1. tetragonal LiPt8 [I4/mmm, No. 139]: PBEsol+SOC density of states N(E) averaged over approximately EF ± 0.2 eV 1.047 states/eV per atom
2. trigonal NiPt2Ti3Si3 [P3m1, No. 156], +2% [11-20] uniaxial strain, lateral dimensions fixed: r2SCAN meta-GGA (remark: doubtful) electron effective mass m* 2.07 m₀
3. tetragonal CuPbSeF [P4/nmm, No. 129]: DFT (PBEsol) ΔHf -1.0 eV/atom
4. tetragonal Cu2Pt3Fe [P4/mmm, No. 123]: WC density of states N(E) averaged over approximately EF ± 0.2 eV 0.544 states/eV per atom, DOS spin polarization near EF -45.33 %, largest local spin magnetic moment μ_spin 3.190 Bohr magnetons